Crystal & Method & Ta–H internuclear separation for the new bond in the first-listed product [Å] & BO_Mayer(Ta–H) of the new bond in product 1 & First product's Hirshfeld charge on tantalum [e] \\
\hline
metathesis reaction TaH2Cl3 + BH3 → TaH3Cl2 + BH2Cl in the gas phase & ωB97X-D3(BJ) & 1.73 & 0.95 & 0.52 \\